Simulation summary

monoclinic SnSi₅Ge₆ [Pm] (-0.8% uniaxial strain along [100]) was studied in DFT (r2SCAN), where its volume equals 22.3 Å³ per atom. Within DFT (PBE), rhombohedral NbTaCSi [R3m] is found to have a formation energy of -0.44 eV per atom. Within MACE-MPA-0 (machine-learned potential), TaOSe [Cmmm] is found to have a lowest optical phonon at the zone centre (negative if imaginary) of 34.77 cm⁻¹. hexagonal AlSn [P6₃/mmc] was studied in DFT (r2SCAN), where its density of states within about 0.2 eV of the Fermi level equals 0.420 states/eV per atom and its mean Fermi velocity equals 11.09 10⁵ m/s. Within PET-OMat-S (machine-learned potential), monoclinic Fe₃Pt₂Ni₅ [C2/m] (+3% biaxial strain in the (001) plane) is found to have a volume of 12.4 Å³ per atom. Within r2SCAN+rVV10, rhombohedral NbSiC₂ [R3m] (remark: doubtful: it includes the strain energy of another functional's geometry) is found to have a formation energy of 0.03 eV per atom. Within DFT (LDA), ScAlO3 [P63/mmc] is found to have a hole mass (harmonic mean over directions) of 1.056 m_e, a shear modulus (Hill average) of 109.6 GPa, a Young's modulus (Hill average) of 282.0 GPa, an elastic constant C11 of 348.4 GPa and an elastic constant C12 of 161.8 GPa. Experimentally, ScAlO3 (perovskite, Pnma) has a shear modulus of 140 GPa (isotropic aggregate). Within MACE-MPA-0 (machine-learned potential), rhombohedral HfNb₃O₈ [R3̄m] is found to have a lowest optical phonon at the zone centre (negative if imaginary) of 69.02 cm⁻¹.